A Zn atom (bonded to 4 O; 3.11 Å from the defect) at interstitial H (charge -1; as H on metal; nearest metals Zn at 1.7 Å, Zn at 1.8 Å, In at 2.8 Å, Zn at 2.9 Å and Zn at 3.1 Å) in amorphous In-Zn oxide (In:Zn = 1:1) was studied in LAK on r2SCAN geometries (remark: such values missed their lab check; a learned potential made the glass; usually not the lowest form at this charge), where its quadrupole coupling C_Q of ⁶⁷Zn equals 24.7 MHz.
Within HSE06 on r2SCAN geometries, an In atom (bonded to 6 O; 2.57 Å from the defect) at interstitial H (charge -1; as a hydroxyl; nearest metals Zn at 2.3 Å, In at 2.6 Å, In at 2.7 Å, In at 3.0 Å and In at 3.0 Å) in amorphous phase of In-Ga-Zn-O with 2:1:1 cation stoichiometry (remark: such values missed their lab check, which had only other elements; a learned potential made the glass; it may ionize in a larger cell; metals trap two of the electrons, and in HSE06 such forms are almost never as stable as charge +1) is found to have a quadrupole coupling C_Q of ¹¹⁵In of 335 MHz.
the aqueous cleavage of the Si-N bond of Si(CH3)3-NHSiH3 (a cluster model of SiCN) by H3PO4 (3 further explicit waters, etchant at 1 mol/L, direct path with no adduct) was studied in PBE0-D3(BJ)/SMD//B3LYP-D4 (remark: this method missed its lab check), where its Gibbs energy of the reactant complex relative to the separated reactants (25 °C) equals 2.8 kJ/mol, its Gibbs energy of the transition state relative to the separated reactants (Si-O forms and Si-N breaks, 25 °C) equals 50.0 kJ/mol and its Gibbs energy of the product complex relative to the separated reactants (25 °C) equals -46.7 kJ/mol.
A B-for-Be substitution (B_Be) in wurtzite beryllium oxide (1E20 defects/cm3 of charge -1, B relaxes away from the ideal site, no phonon scattering by carriers, direction-averaged) was studied in r2SCAN + T-matrix and Boltzmann transport (remark: this method missed its lab check on dopants that give free carriers; the defect's scattering is probably a little low), where its lattice thermal conductivity at 300 K (with only the defect's force-constant change) equals 134 W/(m K).
Within r2SCAN ΔSCF on r2SCAN+rVV10 geometries, a Ti atom (bonded to 4 Cl, and to O of the surface) of intact adsorbed TiCl4 on (2×2)-O_fcc/Ir(111) at θ_O = 0.25 (surface concentration Γ = 0.98 nm⁻²) (remark: not checked against measurements; less sure for a transition metal in a compound) is found to have a core-level Ti 2p3/2 binding-energy shift (relative to Ti bonded to 4 Cl in gaseous TiCl4, after adding the adsorbate-free surface's work function) of -3.45 eV, an initial-state part of the Ti 2p3/2 shift (relative to Ti bonded to 4 Cl in gaseous TiCl4, after adding the adsorbate-free surface's work function) of 0.02 eV and a final-state (screening) part of the Ti 2p3/2 shift (relative to Ti bonded to 4 Cl in gaseous TiCl4, after adding the adsorbate-free surface's work function) of -3.47 eV.
Within r2SCAN+rVV10//rev-vdW-DF2, CH2C(ads) → CH2(ads) + C(ads) on Rh(211) (remark: the same calculation in rev-vdW-DF2 missed its lab check; the slab's lower magnetic state isn't used) is found to have an activation barrier from the adsorbed reactant of 1.30 eV.
Within optB88-vdW//r2SCAN+rVV10, the reaction MoOCl4 → MoOCl3* + Cl* on a-Al2O3 with a surface OH coverage of 7.2 per nm² (supercell area of 1.11 nm²) (remark: r2SCAN+rVV10 missed its lab check on barriers; one patch of a glass that a learned potential made; the saddle may be that of another motion; the slab has a lower form) is found to have a transition-state energy (relative to the separated reactants) of -0.35 eV.
Within HSE06 (partly with r2SCAN force constants) + T-matrix and Boltzmann transport, In at a substitutional site (In_C) in diamond (carbon) (defects of charge -1 at 1×10²⁰ cm⁻³, 300 K, single-mode relaxation time approximation, no scattering by free electrons or holes) (remark: the same calculation in r2SCAN missed its lab check on dopants that give free carriers; from a small supercell, whose images affect the defect strongly) is found to have a phonon frequency (below which 50% of the heat is carried) of 12 THz and a phonon mean free path (below which 50% of the heat is carried) of 140 nm.
Within transition-state theory on HSE06-D3(BJ)//r2SCAN+rVV10, the reaction N-H* + Ru(EtCp)2 → N-Ru(EtCp)* + EtCpH (Ru(EtCp)2 = bis(ethylcyclopentadienyl)ruthenium) at a full inhibitor layer of butylamine (bound by BuNH2 → C4H11N*; 1.7 per nm²), less one molecule per cell, on amorphous Si3N4, surface groups: 4.3 NH2/nm² + 4.3 NH/nm² (1.16 nm² surface unit cell, gas-phase pressure of 10 Pa) (remark: not checked against measurements; an unconfirmed saddle; its edge-sharing tetrahedra may be unusually reactive; one patch of a glass that a learned potential made; the slab has a lower form; with estimated vibrations) is found to have a Arrhenius activation energy of the reaction from the adsorbed state (250 °C) of 2.73 eV, a log10 of the rate constant of the reaction from the adsorbed state in s⁻¹ (250 °C) of -13.4, a log10 of the reverse rate constant in s⁻¹ (250 °C) of 10.8 and a log10 of the reaction probability per collision (250 °C) of -21.9.
Within CCSD(T)//ωB97X-D3(BJ), the gas-phase dissociative electron attachment e⁻ + SeMeCl → SeCl⁻ + CH3 (remark: not checked against measurements) is found to have a thermochemical threshold energy at 0 K of 0.16 eV.
the gas-phase dissociative electron attachment e⁻ + allyl → CH2=C=CH2 + H⁻ (parent molecule: allyl radical) was studied in B2GP-PLYP-D3(BJ)//ωB97X-D3(BJ) (remark: not checked against measurements), where its thermochemical threshold energy at 0 K equals 1.86 eV.
Within B2GP-PLYP-D3(BJ)//ωB97X-D3(BJ), the gas-phase ion-pair formation e⁻ + SnMeBr → SnBr⁺ + CH3⁻ + e⁻ (remark: not checked against measurements) is found to have a thermochemical threshold energy at 0 K of 9.39 eV.
Within DFT-PBEsol, Si at the Σ3 (111)[1-10] symmetric tilt grain boundary in bcc W (one solute atom per 0.70 nm²) (remark: the same calculation in r2SCAN missed its lab check) is found to have a segregation energy from a substitutional site in bulk W (negative if bound) (most stable site) of -1.40 eV.
the reaction cyclo[CH(SiCl)CHCHCHCH]* → cyclo[CH(Si)CHCHCHCH]* + Cl* on Co/Si-terminated CoSi(100) was studied in harmonic transition-state theory on optB88-vdW//rev-vdW-DF2 (remark: the same calculation in rev-vdW-DF2 missed its lab check on barriers; the saddle has no imaginary mode on a rigid slab; the saddle is mainly another motion than the bond's breaking), where its log10 of the forward rate constant in s⁻¹ (200 °C) equals 8.1, its log10 of the forward rate constant in s⁻¹ (300 °C) equals 9.0, its log10 of the forward rate constant in s⁻¹ (400 °C) equals 9.6 and its log10 of the backward rate constant in s⁻¹ (300 °C, per site at unit coverages) equals 12.3.
cyclo[CH2CH2CH2CHCH] adsorbed on Al-terminated RuAl(100) was studied in r2SCAN+rVV10//rev-vdW-DF2 (remark: the same calculation in rev-vdW-DF2 missed its lab check on binding energies), where its harmonic free energy of adsorption at 10 Pa (200 °C) equals 0.43 eV, its harmonic free energy of adsorption at 10 Pa (300 °C) equals 0.71 eV and its harmonic free energy of adsorption at 10 Pa (400 °C) equals 0.99 eV.
Within G₀W₀@r2SCAN + r2SCAN relaxation energies, a H-for-O substitution (H_O) in alpha-quartz silica [P3_221, #154] (remark: the host's gap may be too narrow; the carriers probably lie mostly on the host's atoms; not converged with the cell's size; not checked against measurements) is found to have a transition level above valence band (+1/0) of 6.11 eV and a transition level above valence band (0/-1) of 6.29 eV.
The reaction Si-O + HF → Si-F + H-O of one molecule with one Si-O bond in non-crystalline SiOₓ of composition x = 1.5 (Si44O66 cell) (attack on Si bonded to 3 O and 1 Si, at one 1.65 Å bond chosen for a low-energy TS, the leaving O linking 2 Si at 136°) was studied in rev-vdW-DF2 on r2SCAN+rVV10 geometries (remark: barely checked against measurements; the glass is a bond-switching model; probably about 0.2 eV too low, to judge by coupled cluster on molecules; the highest of 2 saddles), where its transition-state energy (relative to the free gas and the empty glass) equals 0.39 eV and its activation barrier (from the molecule's lowest state beside the bond) equals 0.73 eV.
H_i in low-density a-InGaZnO4 (ρ = 4.75 g/cm³) was studied in DFT-HSE06 (remark: a learned potential made the glass; not checked against measurements; in r2SCAN it would probably ionise first at some sites; a larger cell would probably lower r2SCAN's barrier at some sites), where its standard deviation over sites of the lowest single-hop barrier (charge -1, from H on metal to a hydroxyl) equals 0.43 eV.
Within PW6B95-D3(BJ)//ωB97X-D3(BJ), the gas-phase reaction SiCl(CH3)3 + cyclo[OSiH2OSiH2] → Si(CH3)3(OSiH2OSiH2Cl) (second reactant: a molecular model of a siloxane ring of two Si; surface modeled: silica) (remark: not checked against measurements) is found to have a reaction enthalpy at 298 K of -133.6 kJ/mol.
Within r2SCAN+rVV10, a free-standing (0001) film of 9 cation layers cut from layered hexagonal (P63/mmc) AlN (orientation given in the axes of a 3.3 × 3.3 × 4.1 Å cell, both faces clean) (remark: not checked against measurements) is found to have a spacing between cation layers 1 and 2 (counted from the surface, mean of both faces) of 2.002 Å, a spacing between cation layers 2 and 3 (counted from the surface, mean of both faces) of 2.073 Å, a spacing between cation layers 3 and 4 (counted from the surface, mean of both faces) of 2.060 Å and a spacing between cation layers 4 and 5 (counted from the surface, mean of both faces) of 2.061 Å.
gas-phase NO⁺ formation via e⁻ + Ir(CO)2(NO) → Ir(CO)2 + NO⁺ + 2e⁻ was studied in ωB97M-V//ωB97X-D3(BJ) (remark: not checked against measurements), where its thermochemical threshold energy at 0 K equals 11.04 eV.
the reaction AlF2* → AlF* + F* on Mo(111) was studied in r2SCAN+rVV10//rev-vdW-DF2 (remark: this method puts whole depositions too far uphill), where its reaction energy (each species adsorbed separately) equals 0.50 eV.
Ta(NH2)F3* → Ta(NH2)F2* + F* on the N-terminated ε-TaN(10-11) surface was studied in rev-vdW-DF2, where its Ta-F distance in the transition state (breaking bond) equals 3.03 Å, its magnitude of the transition state's imaginary frequency (rigid slab) equals 60 cm-1, its net Bader charge on the adsorbate in the transition state equals -0.63 e and its zero-point correction to the forward barrier equals -0.03 eV.
Within RPBE-D3//r2SCAN+rVV10, SiH4 adsorbed on fluorinated MgO(111), with 13.1 bridging F per nm² (adsorbed without dissociation, 1.09/nm²) (remark: not checked against measurements) is found to have an adsorption energy (negative if bound) of -0.22 eV.